C on O's site in a stack of monoclinic HfO2(010) between TiN(001) electrodes with 7.5 more O per nm², 1.0 Å from the electrode's outer plane at interface 1, at a site bonded to 1 Hf + 1 Ti, 9.4×10¹³ per cm² | LAK (remark: one site in one model; the defect moves or rebonds away from this site) | number of Bader electrons that the electrode gains from the defect 1.20 | Bader charge of the C atom 0.29 e
substitutional C at the O site in orthorhombic Hf₀.₅Zr₀.₅O₂ between TiN(111) electrodes with an excess of 5.6 O per nm², in o-Hf₀.₅Zr₀.₅O₂, 6.7 Å from the electrode surface plane at interface 1, 2 Hf + 1 Zr site coordination, areal density 6.3×10¹³ cm⁻² | r²SCAN (remark: one site in one model) | number of Bader electrons that the electrode gains from the defect -0.78 | Bader charge of the C atom -1.81 e | length of the C atom's shortest bond, to Zr 2.07 Å
F_O in a stack of (010)-oriented m-ZrO₂ between (001)-oriented TiN electrodes with an O excess of 5.5 nm⁻², mixed Ti/Zr site (1 Ti, 2 Zr), 2.0 Å from the electrode's outermost plane at interface 1, 9.2×10¹³ cm⁻² | PBEsol (remark: one site in one model) | number of Bader electrons that the electrode gains from the defect 0.31 | Bader charge of the F atom -0.77 e
interstitial oxygen in a monoclinic HfO₂(001) stack between TaN(001) electrodes, 1.9 Å from the outermost atomic plane of the electrode at interface 1, 7.5×10¹³ cm⁻² | LAK (remark: one site in one model; the defect moves or rebonds away from this site) | number of Bader electrons that the electrode gains from the defect 0.00 | Bader charge of the O atom -1.33 e